ordered Ta0.5Nb0.5Al3 in P4/mmm | HISS | calculated E_gap: 0.0 eV
D022 Pt3Ta | DFT (PBEsol) | bulk modulus B_0: 295 GPa
SrNiBr6 in R-3m | DFT (r2SCAN) | minimum optical phonon frequency ω_min at the Γ point (imaginary modes negative): -37.26 cm-1
Cu3AgPt in Cm | DFT-LDA | cell volume per atom: 13 Å^3/atom